r²SCAN+rVV10 gives a Cs-on-Rb substitution in CoRb2S2 in Ibam, orthorhombic (sublattice concentration 1/12) (remark: not the ground state) a M_tot per cell of 18 μ_B and a highest spin moment of any atom of 2.427 μ_B.
MGGAC predicts that MgCdSSe in Pmn21 has a calculated electronic band gap of 2.69 eV.
DFT (PBEsol) gives a Li-on-Fe substitution in Fe2B in I4/mcm, tetragonal (sublattice concentration 1/16) a unit-cell edge length a of 4.977 angstrom, a c lattice constant of 4.141 angstrom, an average distance from the impurity site to the 15 nearest atoms of 2.450 angstrom and a per-atom volume change ΔV/V_0 of -0.635 %.
r²SCAN+D3(BJ) gives MoTaS4 in Pmma, orthorhombic a near-Fermi-level density of states (DOS, window half-width ≈ 0.4 eV) of 0.432 states/eV per atom.